First-principles data

Task: estimate the PBE+U result for a (110)-oriented surface of tetragonal zircon BiVO4 (space group I41/amd, no. 141) (7.8 Å slab).
Answer: CBM depth below vacuum 5.0 eV

Q: What does PBE give for a (100)-oriented surface of matlockite-type BaFCl (8.9 Å slab)?
A: The CBM depth below vacuum is 1.3 eV.

Q: What does HSE06@PBE give for the (100) surface of SrHBr (space group P4/nmm) (12.5 Å film)?
A: The CBM depth below vacuum is 1.2 eV.

Task: estimate the PBE result for a (110)-oriented surface of MgCdSe2 (space group I-42d, no. 122) (12.7 Å slab).
Answer: CBM depth below vacuum 4.1 eV

Task: estimate the PBEsol result for a (001)-oriented surface of cristobalite SiO2 (space group P41212, no. 92) (7.1 Å slab).
Answer: CBM depth below vacuum 3.8 eV
In experiments on SiO2 (phase not stated), the electron affinity is 0.9 eV.

Q: What does HSE06@PBE give for a (010)-oriented surface of Ga3AlN4 (space group Cm, no. 8) (4.8 Å slab)?
A: The CBM depth below vacuum is 3.8 eV.

Q: What does PBE+D3(BJ) give for a two-dimensional crystal of Ti2Sn3S10 (space group C2/m, no. 12) (thickness 1 layer)?
A: The CBM depth below vacuum is 5.5 eV.

Q: What does r2SCAN give for a two-dimensional crystal of ZrSnSSe3 (space group Cm, no. 8) (thickness 1 layer)?
A: The CBM depth below vacuum is 5.2 eV.

Task: estimate the PBEsol+D3 result for a two-dimensional crystal of In2SeS (space group P-3m1, no. 164) (3 layers thick) (remark: doubtful).
Answer: CBM depth below vacuum 4.8 eV

Q: What does PBE0@PBE give for a (100)-oriented surface of Ag3PS4 (space group Pmn21, no. 31) (15.1 Å slab)?
A: The CBM depth below vacuum is 3.3 eV.

Task: estimate the PBE+D3(BJ) result for a two-dimensional crystal of LaOI (space group P4/nmm, no. 129) (thickness 1 layer).
Answer: CBM depth below vacuum 3.1 eV

Task: estimate the HSE06@PBE result for a (010)-oriented surface of In2GaAlP4 (space group Cm, no. 8) (8.0 Å slab).
Answer: CBM depth below vacuum 3.5 eV

Task: estimate the PBE result for the (110) surface of zinc-blende InSb (space group F-43m) (11.7 Å film).
Answer: CBM depth below vacuum 4.0 eV
As measured, the (110) surface of InSb (F-43m) has an electron affinity of 4.59 eV (single crystal, (110) face, photoelectric threshold minus gap).

Task: estimate the PBE+D3(BJ) result for a two-dimensional crystal of 3R-MoS2 (3 layers thick) (remark: doubtful).
Answer: CBM depth below vacuum 4.2 eV
As measured, MoS2 (P63/mmc) has an electron affinity of 4 eV.

Task: estimate the HSE06@PBE result for a neutral tellurium-on-selenium antisite in a sheet of Al2TeSe (36 atoms/cell) (remark: doubtful).
Answer: CBM depth below vacuum 3.3 eV

Q: What does PBEsol give for a two-dimensional crystal of Pb2Pt2S3Se5 (remark: doubtful)?
A: The CBM depth below vacuum is 5.2 eV.